1. trigonal Au1 Cu3 Sn4 [#164]: DFT (r2SCAN) electronic density of states near the Fermi level (within about 0.4 eV) 0.341 states/eV per atom
2. trigonal Al2 C4 Ta3 Ti3 [#164], gallium at the aluminum position (Ga_Al), x_Ga = 16.7%: DFT-LDA electronic density of states near the Fermi level (within about 0.4 eV) 0.298 states/eV per atom
3. calcite-type FeCO3: DFT (r2SCAN) electronic density of states near the Fermi level (within about 0.4 eV) 0.514 states/eV per atom, spin polarisation in the vicinity of the Fermi level -100 %, largest on-site spin moment 3.466 μB [experiment: ordered moment 5 μB (calcite type, for Fe, neutron diffraction)]
4. rhombohedral Fe1 Pd4 [#166], chromium at the iron position (Cr_Fe), x_Cr = 25%: DFT (PBE) electronic density of states near the Fermi level (within about 0.4 eV) 1.285 states/eV per atom, spin polarisation in the vicinity of the Fermi level -3.44 %, net spin magnetic moment per cell 13.26 μB, largest on-site spin moment 3.029 μB
5. TiB [Pnma], C substituting for B, 1 in 16: DFT (PBE) electronic density of states near the Fermi level (within about 0.4 eV) 0.524 states/eV per atom
6. orthorhombic PtSi, germanium at the silicon position (Ge_Si), x_Ge = 6.25%: DFT (PBE) electronic density of states near the Fermi level (within about 0.4 eV) 0.263 states/eV per atom
7. orthorhombic Cr1 Mn1 O4 [#65], neutral manganese-site vacancy (V_Mn), 24-atom host supercell: DFT (PBEsol) electronic density of states near the Fermi level (within about 0.4 eV) 0.395 states/eV per atom, spin polarisation in the vicinity of the Fermi level -31.02 %, net spin magnetic moment per cell 4.301 μB, largest on-site spin moment 2.142 μB
8. CsCl-type SrCd, calcium at the strontium position (Ca_Sr), sublattice concentration 1/16: optB88-vdW electronic density of states near the Fermi level (within about 0.4 eV) 0.730 states/eV per atom
9. trigonal Cu2 S1 Se1 [#156]: DFT (PBE) electronic density of states near the Fermi level (within about 0.4 eV) 0.362 states/eV per atom
10. hexagonal Si3 Ti3 V1 W1 [#182]: DFT (r2SCAN) (remark: doubtful: the average over energy may be far from the value at the Fermi level itself, and can even change the other way) electronic density of states near the Fermi level (within about 0.4 eV) 0.623 states/eV per atom
11. Pd4SnPbGe2 [Cc]: DFT-LDA electronic density of states near the Fermi level (within about 0.4 eV) 0.292 states/eV per atom, mixing enthalpy with respect to Pmn21 Pd2SnGe and Pmn21 Pd2PbGe 2.478 meV per atom
12. A15 Nb3Pb [#223], antimony at the lead position (Sb_Pb), sublattice concentration 1/8: DFT (r2SCAN) electronic density of states near the Fermi level (within about 0.4 eV) 1.052 states/eV per atom
13. orthorhombic Mo1 P3 Ta1 W1 [#38], neutral phosphorus-site vacancy (V_P) (next to 4 Ta and 2 W), 30-atom host supercell: DFT (PBE) electronic density of states near the Fermi level (within about 0.4 eV) 0.466 states/eV per atom
14. tetragonal Si1 Zr2 [#140], tantalum at the zirconium position (Ta_Zr), x_Ta = 6.25%: DFT (PBEsol) electronic density of states near the Fermi level (within about 0.4 eV) 0.530 states/eV per atom
15. Y2Te5 [P21/m]: PBE+D3(BJ) electronic density of states near the Fermi level (within about 0.4 eV) 0.224 states/eV per atom
16. SiSn [Fm-3m]: DFT (PBE) (remark: doubtful) electronic density of states near the Fermi level (within about 0.4 eV) 0.631 states/eV per atom
17. NbWS3Se [P3m1]: DFT-LDA electronic density of states near the Fermi level (within about 0.4 eV) 0.380 states/eV per atom
18. rhombohedral C3 Ti4 [#166]: DFT-LDA electronic density of states near the Fermi level (within about 0.4 eV) 0.634 states/eV per atom
19. white tin (Sn), lead on a lattice site (Pb_Sn), x_Pb = 3.12%: PW91 electronic density of states near the Fermi level (within about 0.4 eV) 0.545 states/eV per atom
20. hexagonal N3 Ta1 W2 [#187], sulfur at the nitrogen position (S_N) (next to 6 W), sublattice concentration 1/12: LAK electronic density of states near the Fermi level (within about 0.4 eV) 0.378 states/eV per atom
21. hexagonal Cr1 Se1(11-20) surface [#194], film 3.7 angstroms in thickness: DFT (PBE) (remark: not the ground state) electronic density of states near the Fermi level (within about 0.4 eV) 0.830 states/eV per atom, spin polarisation in the vicinity of the Fermi level 37.62 %, largest on-site spin moment 3.529 μB
22. InBP2 [R3m], neutral P-on-B antisite, 28-atom cell: DFT (PBEsol) electronic density of states near the Fermi level (within about 0.4 eV) 0.155 states/eV per atom
23. cubic Hf3 N4 Zr1 [#221], neutral hafnium-on-zirconium antisite (Hf_Zr), 32-atom host supercell: DFT (PBEsol) electronic density of states near the Fermi level (within about 0.4 eV) 0.293 states/eV per atom
24. tetragonal Pb1 Pd2 Y2 [#127], neutral lead-site vacancy (V_Pb), 30-atom host supercell: DFT (r2SCAN) electronic density of states near the Fermi level (within about 0.4 eV) 0.533 states/eV per atom
25. NbMo3N4 [P-6m2], W substituting for Nb, 1 in 4: LAK (remark: doubtful: the cells may differ in a second way, such as a distortion that only some of them made, so their differences needn't come from the stated change) electronic density of states near the Fermi level (within about 0.4 eV) 0.334 states/eV per atom
26. orthorhombic Ge3 Ta5 [#69], neutral tantalum-site vacancy (V_Ta) (4-fold site), 32-atom host supercell: DFT (r2SCAN) electronic density of states near the Fermi level (within about 0.4 eV) 0.355 states/eV per atom
27. cubic Cu4 Sc1 Y3 [#229], calcium at the scandium position (Ca_Sc), sublattice concentration 1/4: r2SCAN+D3(BJ) electronic density of states near the Fermi level (within about 0.4 eV) 0.637 states/eV per atom
28. monoclinic Si3 Sn1 [#5]: vdW-DF-C09 electronic density of states near the Fermi level (within about 0.4 eV) 0.181 states/eV per atom
29. hexagonal Ag1 Ba3 N1 [#194]: DFT (PBEsol) (remark: doubtful) electronic density of states near the Fermi level (within about 0.4 eV) 0.763 states/eV per atom
30. rhombohedral Au1 Pd1 [#166], silver at the gold position (Ag_Au), 6.25% Ag doping, in-plane biaxial strain of +0.8%, (0001) orientation (pseudocubic {111}): DFT (PBEsol) (remark: doubtful) electronic density of states near the Fermi level (within about 0.4 eV) 0.655 states/eV per atom
31. hexagonal Ge3 N6 P2 Sn3 [#174]: revPBE electronic density of states near the Fermi level (within about 0.4 eV) 0.165 states/eV per atom
32. fcc Pb: RPBE (remark: doubtful) electronic density of states near the Fermi level (within about 0.4 eV) 0.527 states/eV per atom